DFT results

crystal	symmetry	functional	reflectivity at 450 nm [%]	reflectivity at 550 nm [%]	reflectivity at 633 nm [%]	reflectivity at 650 nm [%]
MgNiIn3	P2_1/m, no. 11	r²SCAN	64	65	68	69